DFT results

r²SCAN+rVV10 shifted to the HSE06 gap predicts that C42H30N2O2 (P-1) has a static refractive index n(0) of 1.91, a high-frequency dielectric constant of 3.66, a 589 nm refractive index of 2.04, a long-wavelength birefringence of 0.375, a refractive-index anisotropy at 589 nm of 0.510 and a constringence of 5.0.
r²SCAN+U shifted to the HSE06 gap predicts that Ni2Fe3P6TeO24 (R3) has a static refractive index n(0) of 1.85, a high-frequency dielectric constant of 3.41, a 589 nm refractive index of 1.93, a long-wavelength birefringence of 0.021, a refractive-index anisotropy at 589 nm of 0.048 and a direct absorption edge (α = 1 μm⁻¹) of 2.68 eV.
r²SCAN shifted to the HSE06 gap gives Cu2Se (P43212) a static refractive index n(0) of 3.51, a high-frequency dielectric constant of 12.3, a 589 nm refractive index of 4.40, a long-wavelength birefringence of 0.074, a refractive-index anisotropy at 589 nm of 0.045 and a direct absorption edge (α = 1 μm⁻¹) of 1.52 eV. In the lab, Cu2Se (α, Fm-3m) shows an electronic permittivity of 11.6.
r²SCAN shifted to the HSE06 gap predicts that HfNF (P21/c) has a static refractive index n(0) of 2.23, a high-frequency dielectric constant of 4.99, a 589 nm refractive index of 2.31, a long-wavelength birefringence of 0.405, a refractive-index anisotropy at 589 nm of 0.473 and a constringence of 22.